## alpha-cristobalite SiO₂ (101) surface carrying 4.9 × 10¹⁴ single silanols/cm², band of the antisymmetric Si-O stretch of O bonded to two Si (one mode per cell) at the reacting site before the step O-SiMe3* + Sn(NMe2)4 → O-Sn(NMe2)3* + SiMe3(NMe2) (earlier: SiMe3(NMe2) binds at O-H and loses NMe2 as HNMe2), slab model with a cell area of 1.6 nm²
r2SCAN+rVV10 results
average bond length for the stretching mode: 1.626 Å
Cartesian interatomic force constant along the bond: 25.6 eV/Å²

## amorphous InGaZnO4 with 6.9 OH per nm², band of the C-C stretch of CH3 bonded to C (mixed with the wag of SiH2 bonded to N and O; the lower in wavenumber of 2 such; 2 modes per cell) at the reacting site before the step O-H* + O-SiH2(NEt2)* → (O)2SiH2* + HNEt2 (earlier: SiH2(NEt2)2 binds at O-H and loses NEt2 as HNEt2), 1.2 nm² cell
rev-vdW-DF2 results
remark: one small patch, and a learned potential made the glass
average bond length for the stretching mode: 1.526 Å

## 2×1-reconstructed (100) face of silicon with one hydrogen atom chemisorbed on every dimer atom, band of the Si-H stretch of SiH bonded to three Si (the lower in wavenumber of 2 such; one mode per cell) at the reacting site after the step Si-H* + Mo(NtBu)2(NMe2)2 → Si-Mo(NtBu)2(NMe2)* + HNMe2, slab model with a cell area of 1.2 nm²
PBEsol results
remark: the product may have lower forms
average bond length for the stretching mode: 1.511 Å

## β-Si3N4(0001) with 6.0 NH2 and 6.0 NH per nm², band of the symmetric N-H stretch of hydrogen-bonded NH2 bonded to Hf and Si (one mode per cell) at the reacting site before the step N-H* + N-HfCl3* → (N)2HfCl2* + HCl (earlier: HfCl4 binds at N-H and loses Cl as HCl), 1.5 nm² cell
rev-vdW-DF2 results
average bond length for the stretching mode: 1.031 Å